PBEsol + non-self-consistent spin-orbit coupling on rescaled r2SCAN geometries predicts that a freestanding (111) thin film (t = 0.46 nm) of W (space group Im-3m) (5-monolayer film, J ∥ [10-1], 300 K) (remark: not checked against measurements; very sensitive to the Fermi level) has a ratio to the bulk's conductivity (at the same constant relaxation time) of 0.0634.
LAK on r2SCAN geometries gives a hydroxyl's O at interstitial H (charge -1; with two electrons trapped on metals) in a-GaZnO (Ga:Zn = 5:1) (remark: such values missed their lab check; a learned potential made the glass; some sites may ionize in a larger cell; some sites aren't minima in HSE06; most sites include a lasting rearrangement of the glass) a size of the quadrupole coupling C_Q of ¹⁷O (mean over 36 sites) of 6.39 MHz, a size of the quadrupole coupling C_Q of ¹⁷O (lowest of 36 sites) of 3.53 MHz, a size of the quadrupole coupling C_Q of ¹⁷O (highest of 36 sites) of 7.76 MHz, a scatter (1σ) of the size of the quadrupole coupling C_Q of ¹⁷O (over 36 sites) of 1.09 MHz, a size of the quadrupole coupling C_Q of ¹⁷O (mean over the 20 sites where it's bonded to 2 Ga) of 6.64 MHz and a size of the quadrupole coupling C_Q of ¹⁷O (mean over the 6 sites where it's bonded to 2 Ga and 1 Zn) of 5.02 MHz.
DFT-HSE06 gives the C_{Ge}-Al_{Ge} associate in diamond-cubic Ge (global-minimum configuration found for each charge state) a relaxation volume (charge -1, Fermi level at the valence band top) of -27.1 Å³, a relaxation volume (charge -1, Fermi level at the conduction band bottom) of -35.2 Å³, a slope of the formation energy with tensile biaxial strain in the (001) plane (charge -1, Fermi level at the valence band top) of 159 meV/% and a slope of the formation energy with tensile strain under uniaxial stress along [110] (charge -1, Fermi level at the valence band top) of 78 meV/%.
PBE0-D3(BJ)//ωB97X-D3(BJ) gives the gas-phase abstraction Nb(N(CH3)2)5 + CH3 → Nb(CH3NCH2)(N(CH3)2)4 + CH4 (remark: the same calculation in ωB97M-V missed its lab check on transition metals' reaction enthalpies) a reaction enthalpy at 298 K of -107.8 kJ/mol.
r2SCAN-D4/SMD//B3LYP-D4 predicts that Si–C bond cleavage by aqueous F⁻ in the low-k organosilicate cluster model Si(OH)3-CH3 (etchant at 1 mol/L, no additional explicit waters, associative path) (remark: this method missed its lab check; B3LYP-D4 and ωB97M-V disagree, so the saddle may be misplaced; with so few waters the barrier may be far off) has a Gibbs energy barrier at 25 °C (largest rise from the reactants or any minimum reached first) of 109.0 kJ/mol and a log10 of the Eyring rate per bond in s⁻¹ (25 °C, 1 mol/L of etchant) of -6.3.
HSE06 on r2SCAN geometries predicts that an In atom (bonded to 5 O; 2.02 Å from the defect) at an O vacancy (charge +2; the missing O was bonded to 2 In and 1 Ga; nearest metals Ga at 2.0 Å, In at 2.0 Å, In at 2.5 Å, In at 3.4 Å and In at 3.4 Å) in a-InGaO (In:Ga = 2:1) (remark: such values missed their lab check, which had only other elements; a learned potential made the glass) has a quadrupole coupling C_Q of ¹¹⁵In of -67 MHz.
ωB97M-V//ωB97X-D3(BJ) gives the gas-phase protolysis W(OH)3Br2 + H2O → W(OH)4Br + HBr (remark: this method missed its lab check on activation energies; strong spin-orbit coupling is left out) a transition-state enthalpy at 298 K (relative to the separated reactants, doublet path, step 2 of 2) of -8.0 kJ/mol.
LAK on r2SCAN geometries predicts that a Zn atom (bonded to 4 O at 1.95 to 2.14 Å) in amorphous In-Zn oxide (In:Zn = 1:2) (defect-free, quenched sample 7) (remark: such values missed their lab check; a learned potential made the glass) has a quadrupole coupling C_Q of ⁶⁷Zn of 24.4 MHz.